Computed values

Calculations on rhombohedral ordered Cd0.75Hg0.25S (R3m, rhombohedral) (+2% biaxial strain in the (11-20) plane) with HSE06 yield an energy at which optical absorption first reaches 10 per micrometre of 2.946 eV, a 589 nm reflectivity of 19.38 %, a n(589 nm) of 2.524, an extinction coefficient κ (λ = 589 nm) of 0.324, a n(193 nm) of 2.761 and an extinction coefficient κ (λ = 193 nm) of 1.190.